| Crystal | Case | Theory | Remark | Reaction energy per additional molecule as coverage goes from 3.72 to 4.35 nm⁻² (negative if favourable) [eV] |
|---|---|---|---|---|
| bare (110)-oriented tantalum surface | ordered monolayer of the thiol C6H6S (R-SH → RS* + ½ H2, R = phenyl) | rev-vdW-DF2 | not checked against measurements; a small difference, which magnifies errors; at one density or more, a packing with broken molecules is lower, so the layer may not last | -2.4 |